DFT results

According to DFT-r2SCAN, H5BNCl (Cmc21) has a r2SCAN electronic dielectric constant of 2.52.

At the DFT-r2SCAN level, RhVP (Pnma, No. 62) shows a bulk elastic modulus of 202 GPa.

According to DFT-r2SCAN, GaFe4 (I4/m, No. 87) has a cell volume per atom of 12.2 Å^3/atom.

According to DFT-r2SCAN, wurtzite-derived Mg2SbN3 has a calculated lowest direct bandgap of 1.98 eV.

According to DFT-HSE06, BaSe2 (C2/c, No. 15) has a calculated lowest direct bandgap of 1.72 eV.

According to DFT-r2SCAN, an interstitial hydrogen atom in SnCoTh (P-62m, No. 189) has a single-atom hydrogen binding energy in the host of 0.49 eV, a partial atomic volume of a single added H atom of 7.3 Å³ and a change in total magnetization of the cell upon insertion of one H atom of 0.00 μB.

At the r2SCAN+rVV10 level, the (100) surface of Mn2TeO6 (P42/mnm) shows an E_surf of 1.21 J/m^2.

At the DFT-r2SCAN level, a (10-10) slab of Cr3Ta2Si (P63/mmc, No. 194) (no spin) shows a WF of 4.51 eV.

According to DFT-r2SCAN, the (211) surface of MnPtZn2 (Fm-3m) has a WF of 4.36 eV.

At the DFT-r2SCAN level, InMg16Ra2 (R3m, No. 160) shows a cell volume per atom of 27.1 Å^3/atom.

At the HSE06, as a correction to r2SCAN+rVV10 level, a (001) slab of TaKOCl4 (C2, No. 5) shows a HSE06 ionization potential of 6.36 eV and an electron affinity χ calculated with HSE06 of 2.10 eV.

According to r2SCAN+rVV10, a (001) slab of Ac5Te7 (C2/m, No. 12) has an E_surf of 0.53 J/m^2.

According to r2SCAN+rVV10, a (101) slab of In4PdLi (I4/mcm, No. 140) has a WF of 3.79 eV.

At the r2SCANh level, MgBiCsSe3 (P21/m, No. 11) shows a net spin moment of 0.00 Bohr magnetons per atom.

At the DFT-r2SCAN level, Pd6Ag3Ge (P21/m) shows a ρ of 10.98 g/cm^3, a decomposition energy (negative if stable) of 19 meV per atom, a cohesion energy of 3.91 eV per atom and a DOS at E_F of 0.38 per eV per atom.

According to DFT-r2SCAN, an interstitial helium atom in Al12Pd7La2 (P-6, No. 174) (remark: in a cell of 42 atoms) has a single-atom helium binding energy in the host of -1.78 eV and a partial atomic volume of a single added He atom of 4.0 Å³.

At the DFT-PBEsol level, BiGa2Te (P4/mmm, No. 123) shows a shear modulus of 21 GPa and a Young's modulus of 57 GPa.

At the DFT-r2SCAN level, a (11-20) slab of Al3NiHf2 (R-3m, No. 166) shows a WF of 4.24 eV.

At the DFT-HSE06 level, K4CdP2 (R-3m) shows a calculated lowest direct bandgap of 1.56 eV and a bandgap calculated with spin–orbit coupling (SOC) of 1.47 eV.

According to r2SCAN+rVV10, SnGeS3 (P21/c) has an interlayer sliding barrier of 9.80 meV/Å^2 and an interlayer sliding barrier (at the harder gap if there are two) of 9.80 meV/Å^2.

According to DFT-HSE06, GaZn2PN4 (I-4, No. 82) has a net spin moment of 0.00 Bohr magnetons per atom.

At the r2SCAN+rVV10 level, Cd4CuSe5 (I-4m2, No. 119) shows a bulk elastic modulus of 57 GPa.

According to a search for hops corrected in HSE06 (with a learned potential, which alone relaxed some or all structures), ferroelectric LiNbO3 (R3c) (ion: O, by: vacancy, directions: 3) has an E_m(V_O) for 3D percolation (HSE06) of 0.81 eV.

At the DFT-r2SCAN level, CrScSr2AsO3 (P4/nmm, No. 129) shows a heat of formation of -2.58 eV per atom.